crystal; symmetry; theory; bulk modulus B0 [GPa]
RuFe5Ti3Si3; Imm2; PBEsol; 252